Compound; Symmetry; Method; Remark; net magnetic moment μ [μB per atom]
tetragonal CuIn4; P4/mmm, No. 123; r2SCAN+rVV10; -; 0.00
tetragonal RbAlO2 (rubidium aluminate); I-42d, No. 122; r2SCAN meta-GGA; -; 0.00
hexagonal PrRhSn; P-62m, No. 189; r2SCAN+rVV10; 4f moments left out; 0.00
Zn2SnO4; Pbam; r2SCAN meta-GGA; -; 0.00
trigonal MoNiP8; P-31c, No. 163; DFT (PBEsol); -; 0.00
hexagonal NaPd2Zn3; P6/mmm, No. 191; r2SCAN meta-GGA; -; 0.00
HfTiZn2Al4; P4/mmm; r2SCAN meta-GGA; -; 0.00
2H-barium nickelate; P63/mmc, No. 194; r2SCAN+U; -; 0.00
hexagonal AgBaGe; P-6m2, No. 187; r2SCAN meta-GGA; -; 0.00
trigonal AgCeCl6Li; P312, No. 149; r2SCAN+rVV10; -; 0.00
HgScSBr; Pmmn; r2SCAN+D4; -; 0.00
cubic BiCl6Cs2Li; Fm-3m, No. 225; r2SCAN+rVV10; -; 0.00
orthorhombic Se4SiTi; Cmcm, No. 63; r2SCAN+rVV10; -; 0.00
SnWO4; P21/c; r2SCAN+rVV10; -; 0.00
orthorhombic CuLuTe2; Pnma, No. 62; r2SCAN+rVV10; -; 0.00
cubic LiPdSb; F-43m, No. 216; r2SCAN meta-GGA; -; 0.00
SrZnSi; P-6m2; DFT (PBEsol); -; 0.00
rhombohedral CuDySe3Tl2; R3m, No. 160; r2SCAN meta-GGA; 4f moments left out; 0.00
LaRhGe3; I4mm; r2SCAN meta-GGA; -; 0.00
Na2CuP; Cmcm; r2SCAN meta-GGA; -; 0.00
Ga6Ge2SiS3; I-42d; r2SCAN meta-GGA; -; 0.00
orthorhombic Ba2Pb; Pnma, No. 62; r2SCAN+rVV10; -; 0.00
trigonal As2Mg2Sr; P-3m1, No. 164; r2SCAN+rVV10; -; 0.00
ThCr2Si2-type SrCo2Si2; I4/mmm; r2SCAN meta-GGA; -; 0.00